compound; symmetry; system; method; remark; result
H-terminated Si(100)-(2×1), one H per surface dimer atom; -; reaction Si-H* + HfCp(OMe)3 → Si-OMe* + HfH(C5H5)(OMe)2 (HfCp(OMe)3 = (cyclopentadienyl)trimethoxohafnium), simulation cell cross-section 1.18 nm²; ωB97M-V//r2SCAN+rVV10; not checked against measurements; "reaction energy (from the separated reactants to the adsorbed products) -0.29 eV; reaction energy (from the separated reactants to the separated products) 0.59 eV; desorption energy of the gaseous product 0.87 eV"
Li2RhIn; F-43m; r2SCAN structure; DFT (r2SCAN); -; product ρλ of resistivity and mean free path (constant mean free path) 10.7 ×10⁻¹⁶ Ω m²
Σ3 (111̄)/(1̄1̄5) asymmetric tilt boundary with a [11̄0] tilt axis in diamond-structured Ge; -; -; DFT (r2SCAN); "from thin grains and few k-points, so it can be tenths of an eV off; may depend on the cell's size"; "highest occupied level relative to the bulk valence band maximum -0.17 eV; lowest empty level relative to the bulk conduction band minimum -0.01 eV"
amorphous 1:3:2 indium-gallium-zinc oxide; -; "O atom (bonded to 1 In and 3 Zn; 3.01 Å from the defect) at interstitial H (charge -1; as H on metal; nearest metals Ga at 1.6 Å, Ga at 2.5 Å, Zn at 2.8 Å, Zn at 2.9 Å and Zn at 3.4 Å)"; HSE06 on r2SCAN geometries; "such values missed their lab check; a learned potential made the glass; usually not the lowest form at this charge; includes a lasting rearrangement of the glass"; quadrupole coupling C_Q of ¹⁷O -3.12 MHz
wurtzite aluminum nitride; -; yttrium-on-aluminum substitution (Y_Al), charge-state-specific ground-state geometry; hybrid DFT (HSE06); not checked against measurements; "relaxation volume (charge 0) 12.5 Å³; slope of the formation energy with tensile biaxial strain in the (001) plane (charge 0) -293 meV/%; slope of the formation energy with tensile strain under uniaxial stress along [100] (charge 0) -104 meV/%"
H-transfer step from adsorbed CHCH₂CHC to the Ru(0001) surface, CHCH₂CHC* → CCH₂CHC* + H*; -; -; harmonic transition-state theory on optB88-vdW//rev-vdW-DF2; the same calculation in rev-vdW-DF2 missed its lab check on barriers; "log10 of the forward rate constant in s⁻¹ (200 °C) 11.4; log10 of the forward rate constant in s⁻¹ (300 °C) 11.7; log10 of the forward rate constant in s⁻¹ (400 °C) 12.0; log10 of the backward rate constant in s⁻¹ (300 °C, per site at unit coverages) 7.5"
V atom occupying the Hf lattice site in an unsupported 1T-HfS₂ monolayer; -; -; hybrid DFT (HSE06); "the defect holds the carrier little better than the perfect sheet does; one charge is never the lowest in HSE06 (negative U); such values missed their lab check"; "transition level above valence band (+1/0) -0.12 eV; transition level below conduction band (+1/0) 2.30 eV; transition level relative to the vacuum level (+1/0) -7.18 eV"
isolated slab with 6 metal-atom layers built from bulk P21/c HfO₂ in the (100) orientation; -; with 1 adsorbed NH₃ per face in a 27 Å² surface unit cell; HSE06 on r2SCAN+rVV10 geometries; not checked against measurements; "surface energy (mean of both faces, relative to the crystal and free NH3 at 0 K) 1.0 J/m2; energy relative to the bulk monoclinic (P21/c) phase and free NH3 at 0 K 272.5 meV per cation; energy change from the bare film (per NH3 taken up, negative if favorable) -1.458 eV"
cubic Mg-Ag-In compound MgAg₂In; Fm3̄m, cubic; monocrystalline, zero surface specularity, mean over crystallographic orientations; PBEsol + a Boltzmann size-effect model; "not checked against measurements; its bulk resistivity comes from a calculation that missed its lab check; the lattice has imaginary phonons at 295 K in one or more functionals"; "thin-film resistivity at 295 K (5 nm thick) 17.2 μΩ cm; thin-film resistivity at 295 K (10 nm thick) 12.2 μΩ cm; thin-film resistivity at 295 K (20 nm thick) 9.33 μΩ cm; thin-film resistivity at 295 K (50 nm thick) 7.49 μΩ cm"
the gas-phase dissociative ionization e⁻ + Ru(OH)2 → Ru(OH) + OH⁺ + 2 e⁻; -; -; r2SCAN-D4//ωB97X-D3(BJ); not checked against measurements; thermochemical threshold energy at 0 K 17.08 eV
3C-SiC; F-43m; Sc on C's site, charge +1, Sc relaxed off the site, like an interstitial beside a vacancy; DFT (PBEsol); from a small supercell, whose images affect the defect strongly; "on-site force constant of Sc (softest direction) 23.1 eV/Å²; on-site force constant of Sc (intermediate direction) 30.5 eV/Å²; on-site force constant of Sc (stiffest direction) 30.5 eV/Å²"
CdTe; F-43m; cleavage on the (111) plane, cut between atomic planes 2.84 Å apart, with Cd outermost on one side and Te on the other; r2SCAN+rVV10 on r2SCAN geometries; not checked against measurements; peak traction (in rigid separation, estimated at r2SCAN's peak opening) 8.57 GPa
the reaction Al(CH3)2ClF* → Al(CH3)ClF* + CH3* on Al-terminated Al3Ta(110); -; -; r2SCAN+rVV10//rev-vdW-DF2; the same calculation in rev-vdW-DF2 missed its lab check; activation barrier from the adsorbed reactant 0.89 eV
amorphous In-Ga oxide (In:Ga = 3:1); -; "In atom (neighbours O at 2.11, 2.12, 2.14, 2.19 and 2.20 Å; nearest metal Ga at 2.91 Å; 2.12 Å from the defect) at an O vacancy (charge +1; the missing O was bonded to 1 In and 2 Ga; nearest metals Ga at 1.7 Å, In at 2.1 Å, Ga at 2.1 Å, Ga at 3.2 Å and In at 3.2 Å)"; DFT (r2SCAN); "not checked against measurements; a learned potential made the glass; this method's Ga and In couplings were 30 to 70% too small in two measured radicals; the isotropic part lacks core polarization; this form is never the stable one in HSE06"; "isotropic ¹¹⁵In hyperfine coupling 450 MHz; principal ¹¹⁵In hyperfine value (smallest in size) 406 MHz; principal ¹¹⁵In hyperfine value (middle in size) 410 MHz; principal ¹¹⁵In hyperfine value (largest in size) 533 MHz"
t-Hf₀.₅Zr₀.₅O₂ (space group P42/nmc) co-doped with 6.25% Gd and 6.25% Sc on cation sites plus 3.12% compensating V_O per O site; -; relaxed lattice parameters and positions (zero stress), one Hf₁₄Zr₁₄Gd₂Sc₂O₆₂ SQS, no configurational averaging; r2SCAN+rVV10; -; "effective coordination number of Sc 6.4; mean bond length of Sc 2.143 Å; effective coordination number of O 3.5; mean bond length of O 2.156 Å"
Fe(CO)₃(NH₃)(g) dissociating to Fe(CO)₂(NH₃)(g) and CO(g); -; -; ωB97M-V//ωB97X-D3(BJ); "not checked against measurements; spin-contaminated"; bond dissociation energy at 0 K 1.34 eV